Q: What does r²SCAN+U give for the (001) surface of BaV4O8 (C2/m)?
A: The ΔE_ads(H2O) at a metal/metalloid cation site is -1.24 eV, the ΔE_ads(CO) at a metal/metalloid cation site is -0.31 eV and the adsorption energy difference (CO minus H2O) at a metal or metalloid cation site is 0.93 eV.

Q: What does r²SCAN, harmonic give for Al15BO32Zn8 (No. 166)?
A: The r2SCAN-calculated lowest optical vibrational frequency at Γ (minus sign for imaginary modes) is -359 cm⁻¹, the ω_max(Γ) (r2SCAN, no LO-TO splitting) is 832 cm⁻¹, the minimum r2SCAN phonon frequency at cell-doubling zone-boundary points (negative if imaginary) is -359 cm⁻¹, the r²SCAN minimum phonon frequency (negative if imaginary, otherwise set to 0) is -359 cm⁻¹ and the highest lattice vibrational frequency from the r2SCAN meta-GGA is 850 cm⁻¹.